Simulation summary

According to DFT-PBE, the (100) surface of Pb3STe2 [I4/mmm] (11.1 Å film) has an electron affinity of 4.34 eV.